Calculations on Fe on Si's site in zinc-blende SiGe [F-43m] (an ordered alloy, charge -1, spin 5/2, about Td symmetry, nucleus: Fe with 4 Ge at 2.43 Å, part of the defect and with the most spin) with PBEsol on HSE06 geometries (remark: transition-metal guests' couplings missed their lab check; the ground state is unsure; the orbital term is left out, and may be large) yield an A_iso(⁵⁷Fe) of -3.11 MHz and a ⁵⁷Fe dipolar hyperfine parameter A_dip (A∥ = A_iso + 2A_dip) of 0.00 MHz.
Calculations on a Fe dopant on a Hf site (FeHf) in HfSiO4 [I41/amd, No. 141] (charge +1, spin 7/2, about C1 symmetry, nucleus: Fe with 6 O at 1.98 to 2.18 Å, part of the defect and with the most spin) with PBEsol on HSE06 geometries (remark: transition-metal guests' couplings missed their lab check; not a gapped ground state in this method; the orbital term is left out, and may be large) yield an A_iso(⁵⁷Fe) of -13.1 MHz and a ⁵⁷Fe dipolar hyperfine parameter A_dip (A∥ = A_iso + 2A_dip) of 0.05 MHz.
Calculations on C on O's site next to Fe on Ga's site in beta-Ga2O3 [C2/m] (charge +3, spin 2, on the Ga site with 6 O at a mean 2.00 Å and the O site with 3 Ga at a mean 1.87 Å, about Cs symmetry, nucleus: Fe with 3 O at 1.97 to 2.15 Å and 1 C at 2.49 Å, part of the defect and with the most spin) with r²SCAN on HSE06 geometries (remark: transition-metal guests' couplings missed their lab check; the orbital term is left out, and may be large) yield an A_iso(⁵⁷Fe) of -4.58 MHz and a ⁵⁷Fe dipolar hyperfine parameter A_dip (A∥ = A_iso + 2A_dip) of 5.58 MHz.
With HSE06, we obtain for a Fe dopant on a Mg site (FeMg) in periclase (MgO) (charge +1, spin 5/2, about Oh symmetry, nucleus: Fe with 6 O at 2.05 Å, part of the defect and with the most spin) (remark: transition-metal guests' couplings missed their lab check; the orbital term is left out, and may be large) an A_iso(⁵⁷Fe) of -21.0 MHz and a ⁵⁷Fe dipolar hyperfine parameter A_dip (A∥ = A_iso + 2A_dip) of 0.00 MHz.